Compound & Space group & Functional & Remark & SbSI–SbSeI mixing energy (P21/m endmembers as reference) [meV/atom] \\
\hline
Sb4SeS3I4 & Pm & PBEsol0 & doubtful: it includes the strain energy of another functional's geometry & 1.104 \\